{"formula": "(10-10) CaCu5-type Cu5Y surface", "xc": "DFT (r2SCAN)", "surface energy γ [J/m²]": 1.49}
{"formula": "(21-30) Zr5CSb3 surface", "sg": "P63/mcm, #193", "xc": "DFT (PBEsol)", "surface energy γ [J/m²]": 1.37}
{"formula": "(110) GaHgF5 surface", "sg": "C2/c, #15", "xc": "r2SCAN+rVV10", "surface energy γ [J/m²]": 0.48}
{"formula": "(-111) C12As4N12BrF31 surface", "sg": "P1, #1", "xc": "r2SCAN+rVV10", "surface energy γ [J/m²]": 0.14}
{"formula": "(001) lanthanum copper oxyselenide surface", "sg": "P4/nmm, #129", "xc": "DFT (r2SCAN)", "surface energy γ [J/m²]": 0.73}
{"formula": "(112) silver orthovanadate surface", "sg": "I-42m, #121", "xc": "DFT (r2SCAN)", "surface energy γ [J/m²]": 0.41}
{"formula": "(001) TlSc2YN surface", "sg": "P4/mmm, #123", "xc": "DFT (r2SCAN)", "surface energy γ [J/m²]": 1.12}
{"formula": "(001) As15Te2S16Br15 surface", "sg": "P1, #1", "xc": "r2SCAN+rVV10", "remark": "may be polar", "surface energy γ [J/m²]": 0.27}
{"formula": "(0001) NiCu2Ge surface", "sg": "P-3m1, #164", "xc": "DFT (r2SCAN)", "surface energy γ [J/m²]": 1.05}
{"formula": "(010) In7GeCAs7S32 surface", "sg": "P1, #1", "xc": "DFT (r2SCAN)", "surface energy γ [J/m²]": 0.30}
{"formula": "(001) ZrHfCN surface", "sg": "P4/mmm, #123", "xc": "DFT (r2SCAN)", "surface energy γ [J/m²]": 1.70}
{"formula": "(20-3) CoFeWTaGeSi surface", "sg": "P1, #1", "case": "spin-paired calculation", "xc": "DFT (r2SCAN)", "remark": "may be polar", "surface energy γ [J/m²]": 2.96}